Computed values

Calculations on Y2Ga3 [Fdd2] with r2SCAN meta-GGA yield a width of hyperbolic range of 0.00 eV and a mean interband ε2 from 800 to 2500 nm of 35.

With r2SCAN meta-GGA, we obtain for V4FeGaC2 [P-6m2] a width of hyperbolic range of 0.00 eV and a mean interband ε2 from 800 to 2500 nm of 40.

Calculations on La4AuGeO [#63] with r2SCAN meta-GGA yield a width of hyperbolic range of 0.00 eV and a mean interband ε2 from 800 to 2500 nm of 31.

Calculations on Ca2In17 [#166] with r2SCAN meta-GGA yield a width of hyperbolic range of 0.00 eV and a mean interband ε2 from 800 to 2500 nm of 87.

With r2SCAN meta-GGA, we obtain for La2NiS [#63] a width of hyperbolic range of 0.00 eV and a mean interband ε2 from 800 to 2500 nm of 26.

With r2SCAN meta-GGA, we obtain for Sc2CoIn8 [#123] a width of hyperbolic range of 0.00 eV and a mean interband ε2 from 800 to 2500 nm of 41.

Calculations on Zr2GaAl5 [Pbam] with r2SCAN meta-GGA yield a width of hyperbolic range of 0.00 eV and a mean interband ε2 from 800 to 2500 nm of 26.

With r2SCAN meta-GGA, we obtain for Ba2Zn3Al5 [#115] a width of hyperbolic range of 0.00 eV and a mean interband ε2 from 800 to 2500 nm of 29.

Calculations on Y5Cu2Te [#140] with r2SCAN meta-GGA yield a width of hyperbolic range of 0.00 eV and a mean interband ε2 from 800 to 2500 nm of 37.

Calculations on SrMgAu2Zn [I-4m2] with r2SCAN meta-GGA yield a width of hyperbolic range of 0.00 eV and a mean interband ε2 from 800 to 2500 nm of 41.

With r2SCAN meta-GGA, we obtain for MgAgZn [#71] a width of hyperbolic range of 0.00 eV and a mean interband ε2 from 800 to 2500 nm of 43.

Calculations on Ni8Ga [#139] with r2SCAN meta-GGA yield a width of hyperbolic range of 0.00 eV and a mean interband ε2 from 800 to 2500 nm of 41.

With r2SCAN meta-GGA, we obtain for PtAuZn4 [#12] a width of hyperbolic range of 0.00 eV and a mean interband ε2 from 800 to 2500 nm of 29.

With r2SCAN meta-GGA, we obtain for La2PdCuZn4 [#38] a width of hyperbolic range of 0.00 eV and a mean interband ε2 from 800 to 2500 nm of 38.

With r2SCAN meta-GGA, we obtain for Ta2WMo3 [Cmmm] a width of hyperbolic range of 0.00 eV and a mean interband ε2 from 800 to 2500 nm of 30.

Calculations on CePtAl5 [#123] with r2SCAN meta-GGA yield a width of hyperbolic range of 0.00 eV and a mean interband ε2 from 800 to 2500 nm of 32.

Calculations on WMo5Rh6 [Cmmm] with r2SCAN meta-GGA yield a width of hyperbolic range of 0.00 eV and a mean interband ε2 from 800 to 2500 nm of 39.

With r2SCAN meta-GGA, we obtain for Ni3Pt2Ga8 [#65] a width of hyperbolic range of 0.00 eV and a mean interband ε2 from 800 to 2500 nm of 40.

Calculations on Ba2Mg3Zn6 [Cmmm] with r2SCAN meta-GGA yield a width of hyperbolic range of 0.00 eV and a mean interband ε2 from 800 to 2500 nm of 42.

Calculations on Mg7Ga2Al2 [#12] with r2SCAN meta-GGA yield a width of hyperbolic range of 0.00 eV and a mean interband ε2 from 800 to 2500 nm of 81.

Calculations on Li2Pt3Sb2 [#160] with r2SCAN meta-GGA yield a width of hyperbolic range of 0.00 eV and a mean interband ε2 from 800 to 2500 nm of 37.

With r2SCAN meta-GGA, we obtain for Y2Pt2Zn [#71] a width of hyperbolic range of 0.00 eV and a mean interband ε2 from 800 to 2500 nm of 31.

Calculations on CaNi3Si2 [#12] with r2SCAN meta-GGA yield a width of hyperbolic range of 0.00 eV and a mean interband ε2 from 800 to 2500 nm of 39.

Calculations on FeCu5Ga2 [P4/mmm] with r2SCAN meta-GGA yield a width of hyperbolic range of 0.00 eV and a mean interband ε2 from 800 to 2500 nm of 27.